First-principles data

ωB97X-D3(BJ) gives gaseous Ru(acac)2(cod)⁻ (doublet, anion of: bis(acetylacetonato)(1,5-cyclooctadiene)ruthenium) a smallest O-Ru-cod angle of 108 degrees and a largest O-Ru-cod angle of 135 degrees.